transition-state theory on rev-vdW-DF2 with r2SCAN+rVV10's prefactor predicts that a single Cu adatom on monolayer WS2 under 1.5% of biaxial tension (remark: the same calculation in r2SCAN+rVV10 missed its lab check on barriers; only a scale, as the barrier is under 3 kT) has a jump rate per path along the easiest diffusion direction at 400 °C of 2.4e+11 s⁻¹. PBE0-D3(BJ)//ωB97X-D3(BJ) gives the gas-phase ion-pair formation e⁻ + SnH2(NMe2)2 → SnH2(NMe2)⁻ + NMe2⁺ (rearranged) + e⁻ (remark: not checked against measurements) a 0 K thermochemical limit for the reaction of 6.40 eV.